Compound	Space group	System	Method	EA [eV]	experimental value
(100) LiCsTeO₄ surface	I-4	15.1 Å thick film	PBE	4.16	-
příbramite (CuSbSe2)	Pnma	(010) surface, 6.1 Å film	PBEsol	4.07	CuSbSe2 (Pnma): electron affinity 3.84 eV (hydrazine solution-processed film, from valence band edge plus gap)
(010) YLu₂N₃ surface	Immm	7.2 Å thick film	PBEsol	2.87	-
BiI₃	P-31m	2D sheet, thickness of 2 layers	SCAN	4.07	-